{"compound": "Ru(0001)-p(2×2)-O (θ = 1/4, hcp sites)", "system": "C atom (bonded to 3 H and C; one of 12 alike) of intact adsorbed Hf(OtBu)4, surface concentration Γ = 0.57 nm⁻²", "method": "r2SCAN on r2SCAN+rVV10 geometries", "remark": "a bond of the surface opens", "ground-state Bader charge of C [e]": 0.01, "Bader charge on C in the core-hole state, including the charge of the hole [e]": -1.07, "gain in QTAIM electron population of the adsorbate due to the core hole (exaggerates the charge transfer)": 0.37, "max–min spread in initial-state C 1s chemical shifts among like atoms [eV]": 0.68}
{"compound": "V_O with 2 N substituted for 2 adjacent O near the amorphous SiO2/amorphous InGaZnO4 interface (model 2)", "system": "at a depth of 3.2 Å in amorphous InGaZnO4 from interface 1", "method": "HISS", "remark": "one site in one model; a nearby site is lower; a lower state of another sort isn't counted; a lower structure may be missing; involves a charge at which two N have bonded as N2 or its anion; the defect moves or rebonds away from this site; an unsure charge correction; not checked against measurements", "ΔE_pass vs. gas-phase N2 and O2 molecules, negative if exothermic, EF at the mid-gap of a-InGaZnO4 [eV]": -0.91}
{"compound": "wurtzite gallium(III) nitride", "space_group": "P6_3mc, No. 186", "system": "In atom occupying a Ga lattice site neighboring a Zn atom occupying a Ga lattice site, net spin moment: 1 μB for charge 0, 0 μB for charge -1", "method": "r2SCAN meta-GGA", "ΔQ in the one-dimensional configuration coordinate diagram (0/-1) [amu^½ Å]": 0.53, "maximum atomic displacement between charge states 0 and -1 [Å]": 0.02}
{"compound": "adsorbate-free W (110) facet", "system": "C atom (in C5H7CuO2; bonded to H and 2 C, and to 2 W of the surface) of the adsorbed product of the step Cu(acac)2 → Cu(acac)* + acac*, surface concentration Γ = 0.88 nm⁻²", "method": "PBEsol ΔSCF on r2SCAN+rVV10 geometries", "remark": "its lab check passed, but had no case like this; the product may have lower forms", "binding energy of the C 1s photoemission line (zero at the Fermi level, calibrated using one measured line) [eV]": 284.58}
{"compound": "O at a subsurface interstitial site of the N-terminated ε-phase TaN(10-11) surface", "system": "O: 1.2 at./nm², strongest-binding site ≤ 2.15 Å deep", "method": "rev-vdW-DF2", "remark": "metastable, as a structure with a displaced host atom lies lower", "height of the oxygen atom over the uppermost atoms of the pristine surface [Å]": -1.33, "shortest d(O–Ta) [Å]": 2.01, "shortest d(O–N) [Å]": 2.36, "Bader charge of the oxygen atom [e]": -1.20}
{"compound": "a single Pb adatom on bare RuAl(110)", "method": "rev-vdW-DF2", "shortest distance to an Ru atom at the most stable adsorption site [Å]": 2.73, "height h at the preferred adsorption site, above the top atom of the clean surface [Å]": 2.24, "net Bader charge at the lowest-energy adsorption site [e]": 0.29, "abs(ms) of the adatom from Hirshfeld partitioning, lowest-energy adsorption site [Bohr magnetons]": 0.00}
{"compound": "TiO2 (anatase, (101) surface, no adsorbates)", "system": "ordered monolayer of C6H6O (R-OH → RO* + H*, R = phenyl, H* on a surface anion), 3.45 × 10¹⁴ molecules/cm², 2 per cell", "method": "optB88-vdW on rev-vdW-DF2 geometries", "remark": "this kind of calculation missed its lab check; such changes were mostly too negative", "ΔWF upon coating (vacuum-level offset, band bending not included) [eV]": -1.17}
{"compound": "amorphous InGaZnO4 surface model (OH coverage = 6.9 nm⁻²)", "system": "band of the O-H stretch of hydrogen-bonded OH bonded to In and Zr (one mode per cell) at the reacting site after the step O-ZrCl3* + H2O → O-ZrCl2(OH)* + HCl (earlier: ZrCl4 binds at O-H and loses Cl as HCl), 1.2 nm² surface cell", "method": "GGA-PBEsol", "remark": "not checked against measurements; one small patch, and a learned potential made the glass; other bonds also changed, which the equation doesn't show; the product may have lower forms", "IR intensity per cell from the dynamic dipole normal to the surface [km/mol]": 350}
{"compound": "(0001) face of β-Si3N4 bearing 6.0 OH and 6.0 NH per 100 Å²", "system": "reaction O-H* + InMe3 → O-InMe2* + CH4 (first ligand exchange), cell area 1.50 nm²", "method": "transition-state theory on HSE06-D3(BJ)//r2SCAN+rVV10", "remark": "r2SCAN+rVV10 missed its lab check on barriers", "log_10 r for barrier crossing from the gas phase (r in s⁻¹ per unoccupied site, p = 1 Torr, T = 100 °C)": 4.2, "log_10 r for barrier crossing from the gas phase (r in s⁻¹ per unoccupied site, p = 1 Torr, T = 200 °C)": 3.5, "log_10 r for barrier crossing from the gas phase (r in s⁻¹ per unoccupied site, p = 1 Torr, T = 300 °C)": 3.1, "log_10 r for barrier crossing from the gas phase (r in s⁻¹ per unoccupied site, p = 1 Torr, T = 400 °C)": 2.8, "base-10 logarithm of the forward reaction rate constant (s⁻¹) from the adsorbed complex at 100 °C": 5.9, "base-10 logarithm of the forward reaction rate constant (s⁻¹) from the adsorbed complex at 200 °C": 7.5}
{"compound": "amorphous indium gallium zinc oxide with an atomic ratio of In:Ga:Zn = 5:1:6", "system": "O atom (neighbours Zn at 1.96 Å (which has 5 O), In at 2.09 Å (5 O), In at 2.14 Å (5 O), In at 2.40 Å (6 O)), no defects, quench no. 7, restructured to lower energy, spectral broadening 1 eV, energy calibration based on the experimental peak position of ZnO", "method": "LAK with a full core hole on r2SCAN geometries", "remark": "such values missed their lab check; a learned potential made the glass", "O K-edge XANES onset energy at σ = 0.25 Mb [eV]": 531.19, "center of mass of the O K-edge XAS spectrum between 528 and 548 eV [eV]": 538.57, "O K-edge XANES peak energy (peak 1 of 5) [eV]": 532.6, "hν at the 2nd of 5 O K-edge absorption maxima [eV]": 538.1, "O K-edge absorption peak energy (3rd of 5 peaks) [eV]": 540.5, "oxygen K-edge absorption peak energy (4th of 5 peaks) [eV]": 543.9}
{"compound": "organosilicate glass (SiCOH) with one methyl group to each Si (modelled as Si22C22O33H66)", "system": "reaction Si-CH3 + HBr → Si-Br + CH4 of one molecule with one Si-CH3 bond, at one 1.84 Å bond picked as typical, with the attacked Si bonded to O at 1.63, O at 1.63, O at 1.63 and C at 1.84 Å, and the leaving C to 3 H and 1 Si at angles of 111°, 111° and 111° to the bond", "method": "r2SCAN+rVV10", "remark": "not checked against measurements; the glass is a bond-switching model", "E(pre-reaction complex) − E(empty glass) − E(free molecule) [eV]": -0.14}
{"compound": "amorphous Ga2O3", "system": "Ga atom (bonded to 4 O at 1.81 to 1.92 Å), defect-free, quenched sample 5", "method": "LAK on r2SCAN geometries", "remark": "such values missed their lab check; a learned potential made the glass; the sign means little, as η is near 1", "⁷¹Ga NMR quadrupolar coupling parameter C_Q [MHz]": 21.2}
{"compound": "cubic cadmium telluride", "system": "Ta atom occupying a Cd lattice site, charge +3, atom: Te with 1 Ta at 2.64 Å and 3 Cd at 3.08 Å, 2.6 Å from the defect", "method": "HSE06 ΔSCF on r2SCAN geometries", "remark": "such values missed their lab check, which had only other elements", "Te 3d core-electron binding energy shift (ΔCEBE) relative to the pristine lattice [eV]": 1.24}
{"compound": "an adlayer of N(CH3)2 on Al-terminated Ni2Al3(10-11)", "system": "1.21 nm² cell", "method": "RPBE//rev-vdW-DF2", "remark": "not checked against measurements", "integral formation energy per adsorbate at 5.8 nm⁻² coverage, vs. CH4(g), NH3(g) and H2(g) [eV]": 2.60}
{"compound": "Si(110), with one H on each top Si atom", "system": "etch step H2O2(g) → H2O (near the surface, with no covalent bond to it) + O (on the site's own Si and its neighbour Si), with the surface's Si-Si (the named bond) parted (the first reaction of H2O2 near the Si-Si chain bond of (*Si)(*SiH)2Si(OH)), 1.25 nm² cell", "method": "HSE06-D3(BJ)//r2SCAN+rVV10", "remark": "a structure isn't fully relaxed; its k-points omit Γ, so the gap may be too wide", "theoretical band gap of the thin slab at the transition state, including surface states [eV]": 1.33}
{"compound": "iridium (Ir)", "space_group": "Fm-3m, No. 225", "system": "randomly distributed F_Ir substitutional defects, 12.0 defects per 100 lattice sites", "method": "GGA-PBEsol", "remark": "the lattice partly rebuilt itself on relaxing", "N(EF) [states/(eV atom)]": 0.91}
{"compound": "alpha-aluminum oxide", "system": "C atom occupying an O lattice site neighboring a Ga atom occupying an Al lattice site, charge -1, spin 1/2, about C1 symmetry, nucleus: Al with 5 O at 1.87 to 2.08 Å and 1 C at 1.97 Å, 1.97 Å from the atom with the most spin", "method": "DD-PBE0 on HSE06 geometries", "remark": "the isotropic part lacks core polarization", "isotropic ²⁷Al HFCC [MHz]": 80.0, "axial part b of the aluminum-27 hyperfine interaction (A∥ = A_iso + 2b) [MHz]": 8.17}
{"compound": "the gas-phase abstraction Si(OCH3)4 + NH2 → Si(OCH2)(OCH3)3 + NH3", "method": "transition-state theory with Eckart tunneling on PW6B95-D3(BJ)//ωB97X-D3(BJ)", "log10 of the high-pressure-limit rate constant (cm³ molecule⁻¹ s⁻¹) at 100 °C": -15.1, "log10 of the high-pressure-limit rate constant (cm³ molecule⁻¹ s⁻¹) at 200 °C": -14.7, "log10 of the high-pressure-limit rate constant (cm³ molecule⁻¹ s⁻¹) at 300 °C": -14.4, "log10 of the high-pressure-limit rate constant (cm³ molecule⁻¹ s⁻¹) at 400 °C": -14.2}
{"compound": "gas-phase reaction of Ir(acac)(CO)2 with GeH4 to give IrH(CO)2 and GeH3OC(CH3)(CHC(CH3)(O)) by ligand exchange", "system": "acac: acetylacetonate", "method": "transition-state theory with Eckart tunneling on PBE0-D3(BJ)//ωB97X-D3(BJ)", "remark": "not checked against measurements", "log10 of the high-pressure-limit rate constant (cm³ molecule⁻¹ s⁻¹) at 100 °C": -35.1, "log10 of the high-pressure-limit rate constant (cm³ molecule⁻¹ s⁻¹) at 200 °C": -29.0, "log10 of the high-pressure-limit rate constant (cm³ molecule⁻¹ s⁻¹) at 300 °C": -25.7, "log10 of the high-pressure-limit rate constant (cm³ molecule⁻¹ s⁻¹) at 400 °C": -23.8}
{"compound": "amorphous In-Ga-Zn oxide (In:Ga:Zn = 1:1:4)", "system": "O atom (bonded to 1 Ga and 2 Zn at 1.83 to 1.96 Å) (the lower in coupling of 2 such), defect-free, quenched sample 5", "method": "LAK on r2SCAN geometries", "remark": "such values missed their lab check; a learned potential made the glass", "¹⁷O QCC (C_Q) [MHz]": 4.50}
{"compound": "Nb(CH3)3Cl2 + CH3 → Nb(CH3)3Cl + CH3Cl (abstraction, gas phase)", "method": "transition-state theory with Eckart tunneling on ωB97M-V//ωB97X-D3(BJ)", "remark": "not checked against measurements", "log10 of the per-collision reaction probability at 100 °C in the high-pressure limit": -12.8, "log10 of the per-collision reaction probability at 200 °C in the high-pressure limit": -10.9, "log10 of the per-collision reaction probability at 300 °C in the high-pressure limit": -9.5, "log10 of the per-collision reaction probability at 400 °C in the high-pressure limit": -8.6}
{"compound": "Ag atom dissolved interstitially in amorphous Al2O3", "system": "electron chemical potential at midgap", "method": "HSE06 on r2SCAN geometries", "remark": "not checked against measurements; a learned potential made the glass", "thermodynamically stable charge state [e]": 1}
{"compound": "Ge(111):F with one F per top Ge", "system": "etch step (*Ge)3GeF + H2O(g) → (*Ge)2GeF(OH) + *GeH (H2O breaking the Ge-Ge back bond), 1.25 nm² supercell", "method": "transition-state theory on ωB97M-V//r2SCAN+rVV10", "remark": "r2SCAN+rVV10 missed its lab check on barriers", "log10 of the pseudo-first-order rate constant in s⁻¹ per free site, from the gas at 1 Torr and 25 °C": -21.5, "log10 of the pseudo-first-order rate constant in s⁻¹ per free site, from the gas at 1 Torr and 250 °C": -11.4, "log10 of the pseudo-first-order rate constant in s⁻¹ per free site, from the gas at 1 Torr and 600 °C": -5.9, "log10 of the surface reaction rate constant in s⁻¹ at 25 °C, from the adsorbed state": -20.1, "log10 of the surface reaction rate constant in s⁻¹ at 250 °C, from the adsorbed state": -6.4, "log10 of the surface reaction rate constant in s⁻¹ at 600 °C, from the adsorbed state": 1.0}
{"compound": "V_O in amorphous In-Ga-Zn-O (In:Ga:Zn = 1:2:1 at. ratio)", "system": "n = 32 electron-trap sites, EF = E_CBM", "method": "HISS", "remark": "a learned potential made the glass; not checked against measurements", "fraction of sites where charge state +2 has the lowest formation energy [%]": 16}